Calculations on Ti2MnCo (space group Fm-3m) with r2SCAN yield a bulk modulus K of 186 GPa.
Calculations on CaO2 (space group C2/c) with r2SCAN yield a bulk modulus K of 103 GPa.
Calculations on YSn (space group Cmcm) with r2SCAN yield a bulk modulus K of 70 GPa.
Calculations on ScMn2B4 (space group Immm) with r2SCAN yield a bulk modulus K of 200 GPa.
Calculations on Pd5Au4 (space group C2/m) with r2SCAN yield a bulk modulus K of 170 GPa.
With r2SCAN, we obtain for ScHfPSe (space group No. 160) a bulk modulus K of 106 GPa.
Calculations on Ca3Ni2Pt7 (space group No. 166) with r2SCAN yield a bulk modulus K of 153 GPa.
Calculations on ScFe2BC (space group No. 63) with r2SCAN yield a bulk modulus K of 185 GPa.
With r2SCAN+rVV10, we obtain for C2H4LiNaO5 (space group No. 2) a bulk modulus K of 26 GPa.
Calculations on Sc3GeN2 (space group No. 194) with r2SCAN yield a bulk modulus K of 150 GPa.
Calculations on lithium gallate (space group No. 33) with r2SCAN yield a bulk modulus K of 95 GPa.
With r2SCAN, we obtain for La5Mg4In (space group No. 123) a bulk modulus K of 35 GPa.
With r2SCAN, we obtain for potassium trimolybdate (space group No. 15) a bulk modulus K of 25 GPa.
Calculations on V2Fe3Ru3 (space group No. 160) with r2SCAN yield a bulk modulus K of 228 GPa.
Calculations on Ca2IrPd3Ge4 (space group No. 115) with r2SCAN yield a bulk modulus K of 111 GPa.
With r2SCAN, we obtain for ordered Ba0.125Sr0.875 (space group No. 225) a bulk modulus K of 12 GPa.